Calculated properties

We ran HSE06 on r2SCAN geometries on a Ga atom (bonded to 4 O; 2.40 Å from the defect) at interstitial H (charge +1; as a hydroxyl; nearest metals Ga at 2.4 Å, In at 2.6 Å, Zn at 2.7 Å, Zn at 2.7 Å and Ga at 2.9 Å) in InGaZnO$_4$ (amorphous, quench rate = 3 K/ps) (remark: such values missed their lab check; a learned potential made the glass; the sign means little, as η is near 1) and found that its NQCC C_Q for Ga-71 is -18.9 MHz.